DFT results

According to r2SCAN, ZrFeSn<sub>2</sub> in Pmma, No. 51 has an energy relative to competing phases of 24 meV/atom and a DOS(E<sub>F</sub>) of 0.37 per eV per atom.
At the r2SCAN level, AlTi<sub>2</sub>N<sub>3</sub> in P3m1, No. 156 shows an energy relative to competing phases of 29 meV/atom and a DOS(E<sub>F</sub>) of 0.27 per eV per atom.
According to r2SCAN, LiMnGe in F-43m, No. 216 has an energy relative to competing phases of 119 meV/atom and a DOS(E<sub>F</sub>) of 0.22 per eV per atom.
According to r2SCAN, VAsO5 in P1 has an energy relative to competing phases of 322 meV/atom.
At the r2SCAN+rVV10 level, BaCu<sub>2</sub>Te<sub>2</sub> in I4/mmm, No. 139 (remark: with spin-orbit coupling) shows an energy relative to competing phases of 72 meV/atom.
At the r2SCAN level, K<sub>2</sub>BaBi<sub>3</sub>MnFe<sub>5</sub>O<sub>15</sub> in P-1, No. 2 shows an energy relative to competing phases of 25 meV/atom.
At the r2SCAN level, Mg<sub>3</sub>B<sub>6</sub>C<sub>8</sub> in C2/c, No. 15 shows an energy relative to competing phases of 26 meV/atom.
At the r2SCAN+rVV10 level, TeO2 in P21/c shows an energy relative to competing phases of 40 meV/atom.
At the r2SCAN level, ScRhIr<sub>5</sub>SnB in Imm2, No. 44 (remark: with spin-orbit coupling) shows an energy relative to competing phases of 61 meV/atom.
According to r2SCAN, InRhTiO<sub>5</sub> in P2<sub>1</sub>/c, No. 14 has an energy relative to competing phases of 29 meV/atom.
At the r2SCAN+rVV10 level, Fr<sub>5</sub>Sr<sub>3</sub>PtBi<sub>3</sub> in Pmn2<sub>1</sub>, No. 31 (remark: with spin-orbit coupling) shows an energy relative to competing phases of 96 meV/atom.
At the r2SCAN+U level, Ni<sub>7</sub>O<sub>8</sub> in C2/m, No. 12 shows an energy relative to competing phases of 60 meV/atom.
According to r2SCAN, BiNbO4 in P21 has an energy relative to competing phases of 137 meV/atom.
At the r2SCAN+rVV10 level, Zn<sub>2</sub>ZrTiTe<sub>6</sub> in Pm, No. 6 shows an energy relative to competing phases of 31 meV/atom, a crystal binding energy relative to isolated atoms of 3.68 eV atom⁻¹ and a DOS(E<sub>F</sub>) of 0.17 per eV per atom.
According to r2SCAN+rVV10, lanthanum oxyselenide (La<sub>2</sub>O<sub>2</sub>Se) in I4/mmm, No. 139 has an energy relative to competing phases of -114 meV/atom.
According to r2SCAN+rVV10, Cs<sub>8</sub>CrO<sub>5</sub>(N<sub>3</sub>)<sub>3</sub>F in P1, No. 1 has an energy relative to competing phases of 27 meV/atom.
According to r2SCAN+rVV10, Nd<sub>2</sub>Pd<sub>3</sub>Sb<sub>4</sub> in P2<sub>1</sub>/m, No. 11 has an energy relative to competing phases of 30 meV/atom and a DOS(E<sub>F</sub>) of 0.44 per eV per atom.
At the r2SCAN+U level, Mg<sub>4</sub>NiMn<sub>3</sub>O<sub>8</sub> in C222, No. 21 shows an energy relative to competing phases of 32 meV/atom.
According to r2SCAN, Lu<sub>2</sub>ZrO<sub>5</sub> in P2<sub>1</sub>/c, No. 14 has an energy relative to competing phases of 26 meV/atom and a crystal binding energy relative to isolated atoms of 7.37 eV atom⁻¹.
According to r2SCAN, Be<sub>3</sub>SiB<sub>2</sub> in P3<sub>1</sub>, No. 144 has an energy relative to competing phases of 17 meV/atom.
At the r2SCAN+rVV10 level, Mo<sub>3</sub>Te<sub>5</sub> in P-1, No. 2 shows an energy relative to competing phases of 30 meV/atom, a crystal binding energy relative to isolated atoms of 4.09 eV atom⁻¹ and a DOS(E<sub>F</sub>) of 0.14 per eV per atom.
At the r2SCAN level, Re<sub>2</sub>Tc<sub>5</sub>Os<sub>2</sub>Ge in Amm2, No. 38 (remark: with spin-orbit coupling) shows an energy relative to competing phases of 32 meV/atom.
According to HSE06, Mg2Ti3O8 in R-3m has an energy relative to competing phases of 128 meV/atom.
According to r2SCAN+U, ferric phosphate (FePO<sub>4</sub>) in P-1, No. 2 has an energy relative to competing phases of 241 meV/atom.